First-principles data

Compound & Space group & System & Method & Remark & Isotropic ²⁷Al hyperfine coupling a [MHz] & Axial ²⁷Al hyperfine coupling b (A∥ = a + 2b) [MHz] \\
\hline
aluminum nitride & - & nitrogen on the aluminum site (N$_\text{Al}$), charge +3, spin 1/2, about Cs symmetry, nucleus: Al with 4 N at 1.88 to 1.91 Å, 3.37 Å from the atom with the most spin & HSE06 & the isotropic part lacks core polarization & 0.70 & 0.60 \\
α-Al2O3 & R-3c & As on Al's site, charge -1, spin 1/2, about C3 symmetry, nucleus: Al with 6 O at 1.85 to 1.99 Å, 4.63 Å from the atom with the most spin, mean of 3 alike & PBEsol on HSE06 geometries & the isotropic part lacks core polarization & 4.62 & 0.45 \\
bixbyite In2O3 & Ia-3 & Al on In's site, charge +1, spin 1/2, on the In site with 6 O at a mean 2.19 Å, about C2 symmetry, nucleus: Al with 6 O at 1.93 to 2.00 Å, part of the defect, 1.93 Å from the atom with the most spin & r²SCAN on HSE06 geometries & the isotropic part lacks core polarization & -26.3 & -0.55 \\
α-quartz silica & P3$_2$21 & aluminum-carbon pair (Al$_\text{Si}$–C$_\text{Si}$), charge +1, spin 1, about C1 symmetry, nucleus: Al with 4 O at 1.68 to 1.81 Å, part of the defect, 3.56 Å from the atom with the most spin & r²SCAN on HSE06 geometries & the isotropic part lacks core polarization & -13.7 & -0.24 \\